Simulation summary

Formula & Space group & Case & Method & Remark & Result \\
\hline
TiPtPb & F$\bar{4}$3m & - & EAM (force field) & - & volume 23.6 Å³ per atom \\
PbCa$_3$O$_4$ & Pm$\bar{3}$m & - & SCAN+rVV10 & - & hole mass (harmonic mean over directions) 0.120 m_e \\
CO$_2$ & Pbcn & - & HSE06 & - & calculated band gap 8.47 eV \\
RuZr$_5$N$_5$ & C2/m & uniaxial strain ε = +3% along [100] & PBEsol & - & volume 12.6 Å³ per atom \\
BiCo$_2$F$_9$ & P321 & - & optB88-vdW & doubtful: it includes the strain energy of another functional's geometry & formation energy -2.17 eV per atom \\
MgHg$_3$S$_2$Se$_2$ & R3m & +2% biaxial strain parallel to (0001) & r²SCAN & - & volume 27.6 Å³ per atom \\
Ba$_2$IrO$_4$ & I4/mmm & -1% biaxial strain parallel to (001) & PET-OMat-S (machine-learned potential) & - & volume 15.7 Å³ per atom \\
InPSTe$_2$ & Imm2 & - & PBEsol & doubtful & density of states within about 0.2 eV of the Fermi level 0.423 states/eV per atom \\
AuBiO$_2$ & P6$_3$/mmc & - & N12-SX & - & calculated band gap 1.57 eV \\
K$_2$ZnSe$_2$ & Ibam & - & HSE06 & - & formation energy -1.17 eV per atom \\
CS$_2$ & Pa$\bar{3}$ & - & rev-vdW-DF2 & - & electron effective mass 2.07 electron masses \\
LaAgGa & P63/mmc & - & HSE06 & - & density of states within about 0.2 eV of the Fermi level 0.781 states/eV per atom \\
AgLi$_2$InF$_6$ & R3 & - & PBEsol & - & volume 12.1 Å³ per atom \\
W$_2$CrTe$_4$Se$_2$ & P3m1 & - & HSE06 & doubtful: it includes the strain energy of another functional's geometry & formation energy -0.21 eV per atom \\
Ag8CuSn3 & P3m1 & at 2 GPa & HSE06+D3(BJ) & - & calculated band gap 0.00 eV \\
K$_2$PtBr$_6$ & P4/mnc & - & PBEsol & - & mean electronic relative permittivity 4.652; long-wavelength refractive index (mean over directions) 2.157 \\
Na2UF6 & P321 & - & PBEsol+U & - & largest spin moment on one atom 1.704 μB \\
LiAgAl$_2$Sn$_2$Se$_8$ & Imm2 & uniaxial strain ε = +1% along [001] & r²SCAN+rVV10 & - & volume 23.4 Å³ per atom \\
MgCdY$_6$In$_4$ & P4/mmm & - & HSE12 & - & volume 26.4 Å³ per atom \\
V5Ru3 & P4/mmm & +1.5% biaxial strain in the (001) plane & vdW-DF3-opt2 & - & density of states within about 0.2 eV of the Fermi level 1.144 states/eV per atom \\
zircon-type YbAsO$_4$ & - & - & HSE12 & 4f levels left out & calculated smallest direct gap 6.552 eV \\
A15 Mo$_3$Ge & Pm$\bar{3}$n & - & r²SCAN & - & density of states within about 0.2 eV of the Fermi level 0.498 states/eV per atom \\
Co$_2$NiAl & P4/mmm & - & PBEsol+DMFT & - & calculated band gap 0.00 eV \\
CoNi & Pnma & - & HSEsol & doubtful: it relaxed to a cell whose proportions differ from the given one's by over 8% & volume 10.8 Å³ per atom \\